Simulation summary

Task: estimate the HSE06 result for PuAcBa2O6 (P2_1/c).
Answer: calculated minimum vertical gap between the valence and conduction bands 3.27 eV

Q: What does HSE06 give for SmMo2O7F (P2/c) (remark: 4f levels left out)?
A: The calculated minimum vertical gap between the valence and conduction bands is 4.64 eV.